Calculations on Na2BaS2 in P-3m1, no. 164 with DFT (r2SCAN) yield a volume per atom of 27.0 Å³ per atom.